Computed values

Q: What does r²SCAN+rVV10 give for a Pd-for-Zr substitution in 1T-ZrTe2 in P-3m1, No. 164 (1/9 substitution)?
A: The density of states within about 0.4 eV of the Fermi level is 0.314 states/eV per atom.

Q: What does PBEsol give for a neutral La monovacancy (5-fold site) in La3NPBi in P2_1/m, No. 11 (24 atoms per supercell)?
A: The density of states within about 0.4 eV of the Fermi level is 0.554 states/eV per atom.

Q: What does PBEsol give for β-ZrSi?
A: The density of states within about 0.4 eV of the Fermi level is 0.334 states/eV per atom.

Task: estimate the r²SCAN+SOC result for a neutral Pd-on-Ag antisite in PdAg2GaF6 in P-1 (30-atom cell) (remark: doubtful: the average over energy may be far from the value at the Fermi level itself, and can even change the other way).
Answer: density of states within about 0.4 eV of the Fermi level 0.386 states/eV per atom

Q: What does r2SCAN give for As substituting for Si in Zr3SiC in Cmcm (25% As)?
A: The density of states within about 0.4 eV of the Fermi level is 0.518 states/eV per atom.

Task: estimate the r2SCAN result for neutral C at an interstitial site in Au2Pt3 in P-3m1, No. 164 (35 atoms per supercell).
Answer: density of states within about 0.4 eV of the Fermi level 0.711 states/eV per atom

Task: estimate the vdW-DF2 result for ordered Hf0.5Zr0.5CoZn in Pm, No. 6.
Answer: density of states within about 0.4 eV of the Fermi level 0.604 states/eV per atom

Task: estimate the TM result for a Pd-for-Pt substitution (site 1 of 2) in Al16Pt7Ti6 in Fm-3m, No. 225 (1/7 substitution).
Answer: density of states within about 0.4 eV of the Fermi level 0.350 states/eV per atom